Q: What does DFT-r2SCAN give for the K3WS4 (001) surface (I-43m) (19.0 Å thick layer) (remark: doubtful)?
A: The density of states within about 0.2 eV of the Fermi energy is 0.747 states/eV per atom.

Task: estimate the DFT-PBEsol result for the Sb(Si) defect in La3CuAl3Si2 (P31m) (on 1 of 6 sublattice sites).
Answer: substitutional energy -0.38 eV

Q: What does PET-OMAD-S+D3(BJ) (machine-learned potential) give for Sc2Se3 (P-3m1)?
A: The isotropic shear modulus μ (Hill approximation) is 21.92 GPa, the Hill-averaged Young's modulus is 57.04 GPa, the C11 is 103.4 GPa, the C12 is 25.80 GPa, the C13 is 24.55 GPa and the C33 is 77.98 GPa.

Task: estimate the DFT (LDA) result for URhSn (P-62m).
Answer: net magnetization 0.69 μB/atom

Q: What does DFT-r2SCAN give for Mn2CoS3O3 (Cm) (remark: doubtful: it includes the strain energy of another functional's geometry)?
A: The E_form is -0.99 eV per atom.

Q: What does DFT-r2SCAN give for CaLa2Ru (C2/m)?
A: The E_form is -0.21 eV per atom.

Task: estimate the DFT-r2SCAN result for the neutral Ge(Si) defect (next to 3 Ge and 1 Si) in Ge3Si5 (I-42m) (supercell size: 64 atoms, chemical potential limit: Ge-rich).
Answer: energy of formation 0.02 eV

Q: What does DFT-HSE06 give for a neutral As-on-P antisite (site 3 of 5) in In6P5As (Pm) (24-atom cell)?
A: The calculated maximum bandgap in the neighbourhood of the Fermi energy is 1.152 eV and the calculated energy separation between the highest filled and lowest empty states is 1.152 eV.

Task: estimate the PET-OMat-S (machine-learned potential) result for the Ba2Mg6In (100) surface (C2/m) (5.3 Å thick layer).
Answer: surface energy γ 0.43 J/m²

Q: What does DFT-PBEsol give for the MnCo3Ga2 (010) surface (Cmmm) (11.9 Å thick layer)?
A: The mean distance to the closest neighbouring atom is 2.403 Å, the film thickness measured between the outermost atomic centers is 10.01 Å and the separation of the closest pair of atoms is 2.355 Å.

Q: What does DFT-r2SCAN give for the neutral Ni(Sc) defect in Sc2NiAl8 (P4/mmm) (44 atoms/cell)?
A: The density of states within about 0.4 eV of the Fermi energy is 0.310 states/eV per atom.

Task: estimate the DFT-PBEsol result for Pb2Bi2AsPO10 (P1).
Answer: cell volume per atom 15.6 Å^3/atom

Task: estimate the r2SCAN-L result for ZrMoGe (Pnma) (remark: doubtful: it includes the strain energy of another functional's geometry).
Answer: E_form -0.58 eV per atom

Task: estimate the DFT-r2SCAN result for the MgRh4Zn3 (11-20) surface (R-3m) (8.5 Å thick layer) (remark: doubtful).
Answer: density of states within about 0.2 eV of the Fermi energy 0.775 states/eV per atom

Q: What does DFT-HSE06 give for the (100) surface of Zn2Ge3O8 (C2/m) (14.4 Å film)?
A: The ionization energy is 7.35 eV.

Task: estimate the vdW-DF2 result for the IrCu8 (110) surface (I4/mmm) (10.8 Å thick layer).
Answer: density of states within about 0.2 eV of the Fermi energy 0.427 states/eV per atom

Task: estimate the r2SCAN+D3(BJ)-ATM result for the Be(N) defect in pyrite-type PtN2 (on 1 of 16 sublattice sites) (remark: doubtful).
Answer: calculated maximum bandgap in the neighbourhood of the Fermi energy 0.510 eV

Task: estimate the optB88-vdW result for Sr6RhGa2 (P31m).
Answer: density of states within about 0.4 eV of the Fermi energy 0.798 states/eV per atom

Q: What does DFT-r2SCAN give for the La2Ir2Pt2P3 (100) surface (I-4m2) (4.1 Å thick layer)?
A: The surface energy γ is 1.51 J/m².

Task: estimate the DFT-HSE06 result for the neutral Vac(Ta) defect (site 3 of 3) in Ta5Cr (Cmmm) (supercell size: 24 atoms, chemical potential limit: Ta-rich) (remark: doubtful: it includes the strain energy of another functional's geometry).
Answer: energy of formation 3.06 eV

Q: What does DFT-r2SCAN give for the La2Sb (100) surface (P4/nmm) (9.2 Å thick layer)?
A: The density of states within about 0.2 eV of the Fermi energy is 1.281 states/eV per atom.

Q: What does DFT-r2SCAN give for Fe8Ni (I4/mmm)?
A: The net magnetization is 2.48 μB/atom.

Q: What does DFT-HSE06 give for the MoPd7 (100) surface (I4/mmm) (5.8 Å thick layer)?
A: The density of states within about 0.2 eV of the Fermi energy is 0.575 states/eV per atom.

Q: What does HISS give for MgCdZn2S4 (I-42m)?
A: The calculated maximum bandgap in the neighbourhood of the Fermi energy is 3.731 eV and the calculated energy separation between the highest filled and lowest empty states is 3.731 eV.